* ThZnAs₂ (space group P3m1): HSE06 formation energy -0.84 eV per atom
* pyrite-type SiP₂: r²SCAN magnetic moment 0.00 μB per atom
* half-Heusler ScAuSn (space group F4̄3m): r²SCAN+rVV10 density-of-states mass of the electrons 1.50 mₑ, electron mass in the lightest direction 0.53 mₑ, electron mass in the heaviest direction 0.53 mₑ, electrons' distance to the next band at their edge 1.24 eV, density-of-states mass of the holes 1.92 mₑ, hole mass in the lightest direction 0.50 mₑ
* orthorhombic BaNi₂P₄: r²SCAN, for the best-conducting or the mean polarisation energy of the lowest plasmon for the best-conducting or the mean polarisation 14.18 eV
* Ca₂CuPBr₂ (space group P6₃/mmc): r²SCAN+rVV10 volume 24.6 Å³ per atom
* ScRuB₂ (space group Pnma): r²SCAN formation energy -0.76 eV per atom
* Zr₃N₂I₄ (space group P3m1), temperature: 300: Boltzmann equation in PET-MAD, on a structure that the potential relaxed and DFT didn't share of the lattice thermal conductivity that is tunnelling between modes at 300 K by the Boltzmann equation in a learned potential 1 %, share of the heat-carrying phonons' scattering that is by four-phonon collisions at 300 K by the Boltzmann equation in a learned potential 4 %, free path beyond which half of the heat is carried at 300 K by the Boltzmann equation in a learned potential 51.8 nm
* In₂TiO₅ (space group Imm2): GGA-PBE volume 14.0 Å³ per atom